Calculated properties

α-AlF3(01-12) at its fivefold site, top Al atom (originally bonded to 5 F) carrying 1 PMe3, 1.92 nm² cell by r2SCAN+rVV10 => net Bader charge on the Al atom 2.61 e, total net charge on the ligands (Bader) 0.14 e, outward atomic displacement of Al 0.29 Å, d_min(Al–surface) 1.80 Å, CN of Al to the surface (remaining bonds, excluding ligands) 5
amorphous Al2O3 with 7.2 F per nm², top Al atom (originally bonded to 2 O and 2 F) carrying 1 acac (the surface has 1 F fewer), 1.11 nm² cell by r2SCAN+rVV10 (remark: one patch of a glass that a learned potential made; the surface is metastable, as it has a lower form) => net Bader charge on the Al atom 2.60 e, total net charge on the ligands (Bader) -0.85 e, outward atomic displacement of Al -0.04 Å, d_min(Al–surface) 1.74 Å, CN of Al to the surface (remaining bonds, excluding ligands) 3